Computed values

MoRu5Si4 (P4/mmm) was studied in PET-MAD-S 1.6 (machine-learned potential), where its isotropic shear modulus μ (Hill approximation) equals 120.6 GPa, its modulus of elasticity (Hill average) equals 309.0 GPa, its elastic stiffness c11 equals 428.8 GPa, its elastic stiffness c12 equals 129.7 GPa, its elastic stiffness c13 equals 146.6 GPa and its elastic stiffness c33 equals 412.6 GPa.
ScHfRuPt (F-43m) was studied in MACE-MPA-0 (machine-learned potential), where its isotropic shear modulus μ (Hill approximation) equals 45.77 GPa, its modulus of elasticity (Hill average) equals 126.1 GPa, its elastic stiffness c11 equals 210.3 GPa, its elastic stiffness c12 equals 152.3 GPa, its elastic stiffness c44 equals 62.16 GPa and its polycrystalline Poisson's ratio ν (Hill average) equals 0.378.
ZrMoSi (P-62m) was studied in MACE-MPA-0 (machine-learned potential), where its isotropic shear modulus μ (Hill approximation) equals 94.21 GPa, its modulus of elasticity (Hill average) equals 244.0 GPa, its elastic stiffness c11 equals 330.8 GPa, its elastic stiffness c12 equals 151.6 GPa, its elastic stiffness c13 equals 134.7 GPa and its elastic stiffness c33 equals 288.8 GPa.
Ba₂LaAsO₆ (Fm-3m) was studied in DFT (PBEsol), where its isotropic shear modulus μ (Hill approximation) equals 63.32 GPa, its modulus of elasticity (Hill average) equals 164.9 GPa, its elastic stiffness c11 equals 264.3 GPa, its elastic stiffness c12 equals 76.53 GPa and its elastic stiffness c44 equals 48.41 GPa.
Within DFT (PBEsol), SnZrCl₆ (R-3) is found to have an isotropic shear modulus μ (Hill approximation) of 10.49 GPa, a modulus of elasticity (Hill average) of 26.15 GPa, an elastic stiffness c11 of 29.53 GPa, an elastic stiffness c12 of 6.22 GPa and an elastic stiffness c13 of 13.24 GPa.
Within PET-OMAD-S (machine-learned potential), TiSnS₂Se₂ (Imm2) is found to have an isotropic shear modulus μ (Hill approximation) of 19.68 GPa, a modulus of elasticity (Hill average) of 50.06 GPa, a polycrystalline Poisson's ratio ν (Hill average) of 0.272, a speed of sound (longitudinal, polycrystalline) of 3.635 km s⁻¹, a S-wave velocity of the polycrystalline material of 2.034 km s⁻¹ and an elastic Debye temperature θD of 238.4 K.
Y2InBiO7 (Ama2) was studied in DFT (PBEsol), where its isotropic shear modulus μ (Hill approximation) equals 70.12 GPa, its modulus of elasticity (Hill average) equals 182.3 GPa, its maximum phonon frequency at Γ (simulation cell) equals 692.2 cm-1, its polycrystalline Poisson's ratio ν (Hill average) equals 0.300, its speed of sound (longitudinal, polycrystalline) equals 5.955 km s⁻¹ and its S-wave velocity of the polycrystalline material equals 3.182 km s⁻¹.
Within PET-OMat-S (machine-learned potential), NaGeSb (R3m) is found to have an isotropic shear modulus μ (Hill approximation) of 15.67 GPa, a modulus of elasticity (Hill average) of 39.39 GPa, an elastic stiffness c11 of 62.29 GPa, an elastic stiffness c12 of 15.63 GPa, an elastic stiffness c13 of 13.54 GPa and an elastic stiffness c33 of 39.38 GPa.
AgGa3As2S2 (P-4m2) was studied in BLYP, where its isotropic shear modulus μ (Hill approximation) equals 27.39 GPa, its modulus of elasticity (Hill average) equals 69.28 GPa, its elastic stiffness c11 equals 94.26 GPa, its elastic stiffness c12 equals 17.46 GPa, its elastic stiffness c13 equals 35.79 GPa and its elastic stiffness c33 equals 74.69 GPa.
LiAgCl2 (P-4m2) was studied in PET-MAD-S 1.6 (machine-learned potential), where its isotropic shear modulus μ (Hill approximation) equals 3.46 GPa, its modulus of elasticity (Hill average) equals 10.00 GPa, its elastic stiffness c11 equals 37.11 GPa, its elastic stiffness c12 equals 22.85 GPa, its elastic stiffness c13 equals 30.17 GPa and its elastic stiffness c33 equals 38.23 GPa.
Ba₂SrAs₂ (P-3m1) was studied in DFT (PBEsol), where its isotropic shear modulus μ (Hill approximation) equals 13.44 GPa, its modulus of elasticity (Hill average) equals 35.66 GPa, its elastic stiffness c11 equals 54.81 GPa, its elastic stiffness c12 equals 31.13 GPa, its elastic stiffness c13 equals 22.77 GPa and its elastic stiffness c33 equals 47.40 GPa.
LaAuIn₅ (P4/mmm) was studied in SevenNet-l3i5 (machine-learned potential), where its isotropic shear modulus μ (Hill approximation) equals 10.50 GPa, its modulus of elasticity (Hill average) equals 29.71 GPa, its elastic stiffness c11 equals 72.20 GPa, its elastic stiffness c12 equals 49.71 GPa, its elastic stiffness c13 equals 51.86 GPa and its elastic stiffness c33 equals 70.21 GPa.
MgInNO (Pmc2₁) was studied in DFT (PBEsol), where its isotropic shear modulus μ (Hill approximation) equals 43.45 GPa, its modulus of elasticity (Hill average) equals 116.2 GPa, its polycrystalline Poisson's ratio ν (Hill average) equals 0.337, its speed of sound (longitudinal, polycrystalline) equals 5.928 km s⁻¹ and its S-wave velocity of the polycrystalline material equals 2.937 km s⁻¹.
Within PET-MAD-S 1.6 (machine-learned potential), rubidium pentafluoroantimonate (Cmcm) is found to have an isotropic shear modulus μ (Hill approximation) of 12.27 GPa, a modulus of elasticity (Hill average) of 31.64 GPa, a polycrystalline Poisson's ratio ν (Hill average) of 0.289, a speed of sound (longitudinal, polycrystalline) of 3.093 km s⁻¹, a S-wave velocity of the polycrystalline material of 1.684 km s⁻¹ and an elastic Debye temperature θD of 211.1 K.
Within PET-OMAD-S (machine-learned potential), MgAg₂PbS₄ (P-42m) is found to have an isotropic shear modulus μ (Hill approximation) of 16.83 GPa, a modulus of elasticity (Hill average) of 45.83 GPa, an elastic stiffness c11 of 67.90 GPa, an elastic stiffness c12 of 48.51 GPa, an elastic stiffness c13 of 48.30 GPa and an elastic stiffness c33 of 70.34 GPa.
Within MACE-MPA-0 (machine-learned potential), YSbO3 (R3m) is found to have an isotropic shear modulus μ (Hill approximation) of 26.95 GPa, a modulus of elasticity (Hill average) of 71.80 GPa, a maximum phonon frequency at Γ (simulation cell) of 678.6 cm-1, a polycrystalline Poisson's ratio ν (Hill average) of 0.332, a speed of sound (longitudinal, polycrystalline) of 4.791 km s⁻¹ and a S-wave velocity of the polycrystalline material of 2.401 km s⁻¹.
Fe₃MgSn₂ (P6/mmm) was studied in hybrid DFT (HSE06) (remark: doubtful), where its isotropic shear modulus μ (Hill approximation) equals 43.92 GPa, its modulus of elasticity (Hill average) equals 109.3 GPa, its elastic stiffness c11 equals 136.9 GPa, its elastic stiffness c12 equals 43.41 GPa, its elastic stiffness c13 equals 22.76 GPa and its elastic stiffness c33 equals 192.7 GPa.
In₅Ga₂As₇ (R3m) was studied in DFT (PBEsol), where its isotropic shear modulus μ (Hill approximation) equals 28.71 GPa, its modulus of elasticity (Hill average) equals 73.95 GPa, its elastic stiffness c11 equals 100.2 GPa, its elastic stiffness c12 equals 38.50 GPa, its elastic stiffness c13 equals 33.31 GPa and its elastic stiffness c33 equals 112.2 GPa.
Within PET-MAD-S 1.6 (machine-learned potential), Hf₄AgGa (I422) is found to have an isotropic shear modulus μ (Hill approximation) of 44.91 GPa, a modulus of elasticity (Hill average) of 118.4 GPa, an elastic stiffness c11 of 167.6 GPa, an elastic stiffness c12 of 84.35 GPa, an elastic stiffness c13 of 68.75 GPa and an elastic stiffness c33 of 195.6 GPa.
Within PET-OMat-S (machine-learned potential), ScRhNiIn (F-43m) is found to have an isotropic shear modulus μ (Hill approximation) of 24.92 GPa, a modulus of elasticity (Hill average) of 70.32 GPa, an elastic stiffness c11 of 136.1 GPa, an elastic stiffness c12 of 128.9 GPa, an elastic stiffness c44 of 66.85 GPa and a polycrystalline Poisson's ratio ν (Hill average) of 0.411.
Within PET-OMAD-S (machine-learned potential), PdTe₃Se₂ (P2/m) is found to have an isotropic shear modulus μ (Hill approximation) of 19.28 GPa, a modulus of elasticity (Hill average) of 50.39 GPa, a maximum phonon frequency at Γ (simulation cell) of 199.3 cm-1, a polycrystalline Poisson's ratio ν (Hill average) of 0.307, a speed of sound (longitudinal, polycrystalline) of 3.166 km s⁻¹ and a S-wave velocity of the polycrystalline material of 1.671 km s⁻¹.
Within PET-OMat-S (machine-learned potential), Mg₅SSe₄ (Immm) is found to have an isotropic shear modulus μ (Hill approximation) of 42.14 GPa, a modulus of elasticity (Hill average) of 103.5 GPa, a polycrystalline Poisson's ratio ν (Hill average) of 0.228, a speed of sound (longitudinal, polycrystalline) of 5.575 km s⁻¹, a S-wave velocity of the polycrystalline material of 3.311 km s⁻¹ and an elastic Debye temperature θD of 400.3 K.
Within SevenNet-l3i5 (machine-learned potential), PbIrF₆ (R-3) is found to have an isotropic shear modulus μ (Hill approximation) of 8.77 GPa, a modulus of elasticity (Hill average) of 21.42 GPa, an elastic stiffness c11 of 21.87 GPa, an elastic stiffness c12 of 0.40 GPa, an elastic stiffness c13 of 13.51 GPa and an elastic stiffness c33 of 34.42 GPa.
Pb₅S₄Se (C2/m) was studied in DFT-LDA, where its isotropic shear modulus μ (Hill approximation) equals 36.11 GPa, its modulus of elasticity (Hill average) equals 91.14 GPa, its polycrystalline Poisson's ratio ν (Hill average) equals 0.262, its speed of sound (longitudinal, polycrystalline) equals 3.681 km s⁻¹, its S-wave velocity of the polycrystalline material equals 2.091 km s⁻¹ and its elastic Debye temperature θD equals 236.7 K.
Within DFT (PBEsol), Li₂ZnGeTe₄ (I-42m) is found to have an isotropic shear modulus μ (Hill approximation) of 10.79 GPa, a modulus of elasticity (Hill average) of 29.01 GPa, an elastic stiffness c11 of 44.58 GPa, an elastic stiffness c12 of 31.45 GPa and an elastic stiffness c13 of 22.56 GPa.
AgZnInSe₃ (Cm) was studied in DFT (PBEsol), where its isotropic shear modulus μ (Hill approximation) equals 18.00 GPa, its modulus of elasticity (Hill average) equals 48.83 GPa, its polycrystalline Poisson's ratio ν (Hill average) equals 0.357, its speed of sound (longitudinal, polycrystalline) equals 3.769 km s⁻¹, its S-wave velocity of the polycrystalline material equals 1.779 km s⁻¹ and its elastic Debye temperature θD equals 202.4 K.
SnZrSe₄ (I-4) was studied in rev-vdW-DF2, where its isotropic shear modulus μ (Hill approximation) equals 8.39 GPa, its modulus of elasticity (Hill average) equals 21.77 GPa, its elastic stiffness c11 equals 23.20 GPa, its elastic stiffness c12 equals 10.67 GPa and its elastic stiffness c13 equals 17.37 GPa.
Within rev-vdW-DF2, BiP5 (Cm) is found to have an isotropic shear modulus μ (Hill approximation) of 23.43 GPa, a modulus of elasticity (Hill average) of 57.49 GPa and a polycrystalline Poisson's ratio ν (Hill average) of 0.227.
Within PET-OMat-S (machine-learned potential), Al₅As₂Sb₃ (Imm2) is found to have an isotropic shear modulus μ (Hill approximation) of 31.92 GPa, a modulus of elasticity (Hill average) of 80.23 GPa, a polycrystalline Poisson's ratio ν (Hill average) of 0.257, an estimated Vickers hardness (empirical correlation) of 4.820 GPa, a speed of sound (longitudinal, polycrystalline) of 4.973 km s⁻¹ and a S-wave velocity of the polycrystalline material of 2.845 km s⁻¹.
Within MACE-MPA-0 (machine-learned potential), ScCo₂ZnGe₂ (P-3m1) is found to have an isotropic shear modulus μ (Hill approximation) of 53.58 GPa, a modulus of elasticity (Hill average) of 138.7 GPa, an elastic stiffness c11 of 229.3 GPa, an elastic stiffness c12 of 90.26 GPa, an elastic stiffness c13 of 67.86 GPa and an elastic stiffness c33 of 139.3 GPa.
Nb2ReZn (P4/mmm) was studied in PET-OMat-S (machine-learned potential), where its isotropic shear modulus μ (Hill approximation) equals 64.64 GPa, its modulus of elasticity (Hill average) equals 173.1 GPa, its elastic stiffness c11 equals 269.6 GPa, its elastic stiffness c12 equals 142.4 GPa, its elastic stiffness c13 equals 160.2 GPa and its elastic stiffness c33 equals 183.6 GPa.
W₃VCN (Imm2) was studied in MACE-MPA-0 (machine-learned potential), where its isotropic shear modulus μ (Hill approximation) equals 92.28 GPa, its modulus of elasticity (Hill average) equals 250.3 GPa, its polycrystalline Poisson's ratio ν (Hill average) equals 0.356, its speed of sound (longitudinal, polycrystalline) equals 5.354 km s⁻¹, its S-wave velocity of the polycrystalline material equals 2.532 km s⁻¹ and its elastic Debye temperature θD equals 369.6 K.